DFT results

[rev-vdW-DF2] bare WC(0001), ending in W, ordered monolayer of the carboxylic acid C5H10O2 (R-COOH → RCOO* + ½ H2, R = butyl), 3.9 molecules per square nanometre, with 2 in the computational cell (remark: not checked against measurements; a carboxylate has bent over, and binds through its carbon too): grafting energy per molecule from the vapour onto the ungrafted surface (favourable when negative) = -2.29 eV, energy change per unit area on reaction of the gas with the uncoated surface (negative if energy is released) = -8.9 eV/nm²
[HSE06 on r2SCAN geometries] SiC in F-43m, Sn on Si's site at the C core of the Lomer edge dislocation, Burgers vector 1/2⟨110⟩, line along ⟨110⟩, glide plane (001), core structure: 5/7 ring, one defect per 12.3 Å of line (remark: the same calculation in r2SCAN missed its lab check in Si; the crystal between the cell's cores is strongly sheared): binding energy to the dislocation (positive = attractive) at a Fermi level 0.34 eV above the VBM = 1.96 eV, binding energy to the dislocation (positive = attractive) at a Fermi level 2.18 eV above the VBM = 1.96 eV
[r²SCAN] amorphous Ga-Zn oxide (Ga:Zn = 1:1), O atom (bonded to 2 Ga and 1 Zn; to 2 Ga and 2 Zn without the defect; 3.43 Å from the defect) at an O vacancy (charge +2; the missing O was bonded to 2 Ga and 1 Zn; nearest metals Zn at 2.1 Å, Ga at 2.1 Å, Ga at 2.5 Å, Ga at 3.1 Å and Ga at 3.7 Å) (remark: not checked against measurements; a learned potential made the glass; includes a lasting rearrangement of the glass; without the cell's charged background, about 0.2 eV higher per unit of positive charge; with the core hole its sign may differ): initial-state O 1s core-level shift (CLS) from the mean O binding energy in the defect-free film = 0.10 eV, initial-state oxygen 1s core-electron binding energy minus that of the same atom without the defect = -0.69 eV
[r2SCAN+rVV10] α-cristobalite SiO2(101) with 4.9 single silanols per nm², band of the O-H stretch of weakly hydrogen-bonded OH bonded to Si (the lower in wavenumber of 2 such; one mode per cell) at the reacting site before the step O-HfCl3* + glycol → O-HfCl2(OCH2CH2OH)* + HCl (earlier: HfCl4 binds at O-H and loses Cl as HCl), 1.6 nm² cell (remark: such values missed their lab check in r2SCAN+rVV10; rough for a hydrogen-bonded group): anharmonic wavenumber estimated from a Morse potential = 3509 cm^-1